r2SCAN + T-matrix predicts that the point defect Pb_{C} in β-silicon carbide (charge-neutral) (remark: not checked against measurements) has a ν_res, lowest resonant scattering frequency of phonons, sharp or broad, from phase shifts of 3.1 THz.

PBEsol (partly with r2SCAN force constants) + T-matrix gives the point defect N_{O} in c-indium oxide (q = +3, 2 unpaired spins, N relaxed off-site) (remark: not checked against measurements; the defect's scattering is probably a little low; a charged defect's resonance can depend on the cell's size; leaves out scattering by the defect's spin or reorientation; rough, as an atom is too loosely held to be harmonic) a ν_res, lowest resonant scattering frequency of phonons, sharp or broad, from phase shifts of 1.3 THz.